Simulation summary

- Ag₂GaAlO₄ (space group I4̄): HSE06 V/N 13.2 Å3/atom
- Ta₂Ru₃Rh₃ (space group Pm): SOGGA V/N 14.2 Å3/atom
- La₄ZnAl₂ (space group R3̄m): r²SCAN V/N 30.5 Å3/atom
- TiNb2N3 (space group P-6m2): GGA-PBEsol V/N 10.3 Å3/atom